Computed values

We ran DD-r2SCAN on the lutetium–sulfur complex (LuHf–SO) in monoclinic hafnium(IV) oxide [P21/c] (lowest formation energy configuration for each q) (remark: not checked against measurements) and found that its lowest eigenvalue of the elastic dipole tensor in charge state +3, with the Fermi level at the VBM (positive for lattice expansion) is 5.9 eV, its P_2 (principal elastic dipole components ordered P_1 ≤ P_2 ≤ P_3, positive = expansive), q = +3, E_F = E_VBM is 20.3 eV and its maximum eigenvalue of the elastic dipole tensor P_ij for q = +3 and E_F = E_VBM (positive = expansive) is 23.4 eV.